Simulation summary

formula, case, functional, remark, result
bare (110) face of Mo, "one impact of a neutral 50 eV Ar atom, incident along the normal, aimed at a point 0.1 Å from the middle of the widest gap between the top atoms, on a line that passes 1.56 Å from Mo at the top and 1.72 Å from Mo at the top, slab at 0 K", r²SCAN molecular dynamics, "not checked against measurements; a longer run might end differently; one trajectory, not a mean", "N_broken, slab bonds still broken between remaining atoms after relaxing 9; number of bonds formed in the slab between the remaining atoms after relaxation 3"
reconstructed amorphous Al2O3 with F, "one impact of a neutral 25 eV Ar atom, incident along the normal, on a line that passes 0.41 Å from Al 1.6 Å below the top and 1.94 Å from O 0.8 Å below the top, slab at 0 K", r²SCAN molecular dynamics, "not checked against measurements; one trajectory, not a mean; a learned potential made the glass", number of unhealed bond breaks in the slab 0.00
bare (110) face of W, "one impact of a neutral 75 eV Ar atom, incident along the normal, aimed at a point 0.1 Å from the middle of the widest gap between the top atoms, on a line that passes 1.57 Å from W at the top and 1.73 Å from W at the top, slab at 0 K", r²SCAN molecular dynamics, "not checked against measurements; an atom ended towards the impact's periodic image; a longer run might end differently; one trajectory, not a mean", "N_broken, slab bonds still broken between remaining atoms after relaxing 27; number of bonds formed in the slab between the remaining atoms after relaxation 22"